Calculated properties

HfNiAl intermetallic [P6̄2m, hexagonal] was studied in DFT (r2SCAN), where its shear modulus equals 79 GPa and its Young's modulus equals 203 GPa.
Within DFT (r2SCAN), In4GaN5 [Cmc21] is found to have a shear modulus of 65 GPa and a Young's modulus of 170 GPa.
Ga2 Ge1 P4 Zn1 [I4̄2m, tetragonal] was studied in DFT (r2SCAN), where its shear modulus equals 57 GPa and its Young's modulus equals 139 GPa.
MnFe₅RhPt intermetallic [P4mm, tetragonal] was studied in DFT (r2SCAN), where its shear modulus equals 79 GPa and its Young's modulus equals 208 GPa.